DFT results

| Compound | Space group | Theory | Remark | Result |
|---|---|---|---|---|
| PdBi2 | I4/mcm | the RPA on formation and cohesion (on r2SCAN's orbitals) | - | compound formation energy from RPA total energies -0.22 eV/atom; RPA atomization energy per atom 3.09 eV/atom |
| ZrNbCN | P4/nmm | the RPA on formation and cohesion (on r2SCAN's orbitals) | from hcp Zr | compound formation energy from RPA total energies -1.25 eV/atom |
| B2 FeCo | Pm3̄m | the RPA on formation and cohesion (on r2SCAN's orbitals) | from ferromagnetic hcp Co | compound formation energy from RPA total energies -0.12 eV/atom |
| LiCu₂Sn | P6₃/mmc | the RPA on formation and cohesion (on r2SCAN's orbitals) | from white Sn | compound formation energy from RPA total energies -0.25 eV/atom |